Calculated properties

Mo (Im-3m, No. 229), unsupported 1.78-nm-thick nanosheet with (110) faces, made, 8 atomic layers thick, top surface covered by an ordered fluorine overlayer at 7.1 atoms nm⁻², T = 300 K, current ∥ [1-1-1] | PBEsol on rescaled r²SCAN geometries (remark: not checked against measurements) | ballistic electrical conductance per unit width with a rigid -0.2 eV shift of the Fermi level: 24.7 G₀/nm | ballistic electrical conductance per unit width with a rigid -0.1 eV shift of the Fermi level: 24.9 G₀/nm | ballistic electrical conductance per unit width with a rigid +0.1 eV shift of the Fermi level: 25.0 G₀/nm | ballistic electrical conductance per unit width with a rigid +0.2 eV shift of the Fermi level: 26.8 G₀/nm
the gas-phase dissociation GeBr2I2 → GeBr2I + I | CCSD(T)//ωB97X-D3(BJ) (remark: not checked against measurements) | energy required to break the bond at T = 0 K: 2.35 eV
yttrium-doped zinc blende AlN, 41.7 at.% on the cation sublattice, zero stress, one Al28Y20N48 special quasirandom structure (SQS) | LDA (remark: not checked against measurements) | relative energy (wurtzite phase = 0): 101.1 meV per formula unit
SiF2I2* → SiFI2* + F* step on the Si-terminated IrSi(011) slab (axes b < a < c) | harmonic transition-state theory on r²SCAN+rVV10//rev-vdW-DF2 (remark: the same calculation in rev-vdW-DF2 missed its lab check on barriers; only an estimate, as no saddle converged) | log10 of the forward rate coefficient in s⁻¹ at 200 °C: 6.5 | log10 of the forward rate coefficient in s⁻¹ at 300 °C: 7.7 | log10 of the forward rate coefficient in s⁻¹ at 400 °C: 8.4 | lg(k_rev/s⁻¹) at 300 °C, site-normalised, unit coverages: -9.0 | log10 of the reactive sticking coefficient at 300 °C: -3.5
FNO-adsorbed α-cristobalite SiO2 (101) surface, 4.9 single silanol groups/nm², molecular adsorbate, areal density 0.61 nm⁻² | ωB97M-V//r²SCAN+rVV10 (remark: the same calculation in r2SCAN+rVV10 missed its lab check) | electronic adsorption energy ΔE_ads, exothermic negative: -0.47 eV
a-InGaZnO4 (cooling rate 270 K/ps), O atom (bonded to 1 In, 2 Ga and 1 Zn; 3.56 Å from the defect) at an O vacancy holding two H (charge +2; as one H on metal and a hydroxyl; the missing O was bonded to 1 In, 1 Ga and 2 Zn; nearest metals Ga at 1.8 Å, In at 2.1 Å, Zn at 2.4 Å, Zn at 2.5 Å and In at 3.5 Å) | LAK on r²SCAN geometries (remark: such values missed their lab check; a learned potential made the glass) | ¹⁷O quadrupolar coupling constant C_Q: 4.43 MHz
substitutional defect Te_Se in an unsupported 1T-ZrSe2 sheet one monolayer thick | HSE06 | thermodynamically stable charge state with the Fermi level at mid-gap: 0.00 e | sole stable charge state: 0.00 e
gaseous B(SH)2, name: bis(sulfanyl)boron | ωB97X-D3(BJ) | center–ligand internuclear distance R(B–S): 1.767 Å | S-B-S bond angle: 127 deg
unsupported 5-cation-layer HfO2 (111) slab cleaved from the monoclinic P21/c phase, per face and per 49 Å² cell: 2 O exchanged, each for 2 F | PBEsol on r²SCAN+rVV10 geometries (remark: not checked against measurements) | surface energy (mean of both faces, relative to the crystal and free HF and H2O at 0 K): 0.10 J/m² | formation energy relative to bulk monoclinic P21/c and gas-phase HF and H2O at 0 K: 30.8 meV per cation | ΔE per O → 2 F exchange vs. the bare slab (HF in, H2O out, negative if favorable): -1.971 eV | unsigned vacuum potential jump ΔV_vac between opposite faces: 0.00 eV
trivalent silicon center (nearest neighbors: two Si, one O) near the interface in HfO2/Si(001) with an interfacial layer of nitrided SiO2, distance from interface 4 0.4 Å, within Si, underside (001) face adjoining SiO2 | HISS (remark: one site in one model; shallow levels aren't counted) | thermodynamically stable charge state with the Fermi level at the Si valence band maximum: 1 e | equilibrium charge state at EF = EC in Si: 0.00 e
a-GaZnO (Ga:Zn = 1:1), O atom (bonded to 1 Ga and 3 Zn at 1.95 to 2.15 Å), pristine structure from quench run 1 | HSE06 on r²SCAN geometries (remark: such values missed their lab check; a learned potential made the glass) | ¹⁷O quadrupolar coupling constant C_Q: -2.03 MHz
amorphous In-Ga oxide (In:Ga = 1:1), In atom (bonded to 6 O and 1 H; to 6 O without the defect; 2.33 Å from the defect) at interstitial H (charge -1; as H on metal; nearest metals In at 1.9 Å, In at 2.3 Å, In at 2.7 Å, In at 3.2 Å and Ga at 3.4 Å) | LAK on r²SCAN geometries (remark: such values missed their lab check, which had only other elements; a learned potential made the glass; usually not the lowest form at this charge) | ¹¹⁵In quadrupolar coupling constant C_Q: -176 MHz
gas-phase dissociation Ir(hfac)(C2H4)2⁻ → Ir(C2H4)2 + hfac⁻, hfac: hexafluoroacetylacetonato | ωB97M-V//ωB97X-D3(BJ) (remark: not checked against measurements) | dissociation energy (T = 0 K): 1.84 eV
gas-phase electron-impact dissociative ionization MoSCl4 + e⁻ → S⁺ + MoCl4 + 2e⁻ | r²SCAN-D4//ωB97X-D3(BJ) (remark: not checked against measurements) | 0 K thermochemical threshold energy: 13.45 eV
wurtzite AlN with Ca on 16.7% of the cation sites and Zr on 16.7% of the cation sites, stress-free, one quasi-random Al32Ca8Zr8N48 cell | PBEsol (remark: the same calculation in r2SCAN+rVV10 missed its lab check) | electromechanical coupling coefficient k_t²: 12.9 %
amorphous mixed oxide of indium, gallium and zinc in the atomic proportions 5:1:3, O atom (bonded to 3 In and 1 Zn; 2.77 Å from the defect) at an O vacancy holding one H (charge +1; as H on metal; the missing O was bonded to 3 In and 1 Zn; nearest metals In at 2.0 Å, In at 2.2 Å, Zn at 2.2 Å, In at 2.7 Å and In at 3.5 Å) | r²SCAN (remark: such values missed their lab check; a learned potential made the glass) | ¹⁷O quadrupolar coupling constant C_Q: -2.91 MHz | quadrupole asymmetry parameter η: 0.84
gaseous PMe2(OSiMe3), name: dimethyl(trimethylsiloxy)phosphine | ωB97X-D3(BJ) | center–ligand internuclear distance R(P–C): 1.830 Å | r(P-O): 1.647 Å | C-P-C bond angle: 99 deg | carbon–phosphorus–oxygen angle: 99 deg
MoS2/Al2Se3 heterobilayer with polar α-In2Se3-type Al2Se3, commensurate 2×2/√3×√3 heterobilayer, twist angle 30°, strain applied to the polar layer, whose dipole points at MoS2 on its 4-fold coordinated face | rev-vdW-DF2 (remark: not checked against measurements) | valence band maximum with respect to the top-surface vacuum level: -4.687 eV | energy of the conduction band bottom with the top-side vacuum level set to zero: -4.409 eV
HfN (Fm-3m, No. 225), neutral N vacancy, element-rich limits at μi = μi(pure element) or where a vacancy formation energy reaches zero, other compounds neglected | PBEsol on r²SCAN geometries (remark: not checked against measurements) | defect formation energy (Hf-rich): 0.00 eV | defect formation energy (N-rich): 1.90 eV
a-GaZnO (Ga:Zn = 1:5), O atom (bonded to 1 Ga and 2 Zn at 1.83 to 1.98 Å) (the higher in coupling of 2 such), pristine structure from quench run 2 | LAK on r²SCAN geometries (remark: such values missed their lab check; a learned potential made the glass) | ¹⁷O quadrupolar coupling constant C_Q: 3.80 MHz
O–Pb pair (neutral atoms, isolated), ΔE = E_pair − ΣE_atom, lowest electronic state identified | scalar-relativistic r²SCAN (remark: not checked against measurements) | interaction energy ΔE_int at 0.2 Å: 10299.2 eV | interaction energy ΔE_int at 0.25 Å: 6404.5 eV | interaction energy ΔE_int at 0.3 Å: 4144.3 eV | interaction energy ΔE_int at 0.35 Å: 2797.6 eV | interaction energy ΔE_int at 0.4 Å: 1963.9 eV | interaction energy ΔE_int at 0.45 Å: 1418.0 eV
Si substituting for Al at the Σ5 (310)[001] symmetric tilt grain boundary in RuAl with the CsCl structure, X_Al substitutional at the GB, distance to GB plane 2.0 Å, one X atom per 0.84 nm² | r²SCAN (remark: not checked against measurements) | E_seg vs. substitutional solute in bulk RuAl (E_seg < 0: segregation favored): -0.01 eV
HfO2, polar orthorhombic Pca21 structure, O sublattice 1.56% vacant with no charge compensation, (111) film at 0% biaxial strain, Hf32O63 cell, uniform polarization reversal through the tetragonal structure | LDA (remark: the same calculation in r2SCAN+rVV10 missed its lab check; real films switch at far lower fields) | theoretical intrinsic coercivity from the steepest slope of the polarization-reversal path, forward: 19.3 MV/cm | intrinsic Ec from the steepest slope of the path (backward): 19.9 MV/cm
gas-phase reaction Al(CH3CH(CH3)O)(CH3)2 + HOSiH2OSiH2OH → Al(OSiH2OSiH2OH)(CH3CH(CH3)O)(CH3) + CH4, path: direct proton transfer from the second OH; second reactant: a molecular model of a pair of neighbouring silanols; surface modeled: silica | ωB97M-V//ωB97X-D3(BJ) | κ_Eck at 100 °C for the highest-lying TS: 1 | κ_Eck at 200 °C for the highest-lying TS: 1 | κ_Eck at 300 °C for the highest-lying TS: 1 | κ_Eck at 400 °C for the highest-lying TS: 1